[HSE06@PBE] Ga2S2Te in I41md, +2.4% biaxial strain in the (001) plane, other dimensions held: calculated min. direct gap = 3.053 eV
[MS2] manganese(II) metasilicate (MnSiO3) in R-3, on the lattice of MnGeO3: calculated min. direct gap = 2.756 eV